Computed values

(11-20)-oriented Hg4ZnSe2Te3 surface [R3m, #160], 4.4 Å film; HISS; ionization potential (IP) 5.91 eV